DFT results

formula & case & method & remark & quadrupole coupling C_Q of ¹⁷O [MHz] \\
\hline
amorphous InGaZnO4 of low density (4.75 g/cm³) & O atom (bonded to 2 In and 1 Ga at 1.84 to 2.16 Å), defect-free, quenched sample 3 & HSE06 on r2SCAN geometries & such values missed their lab check; a learned potential made the glass & 6.16 \\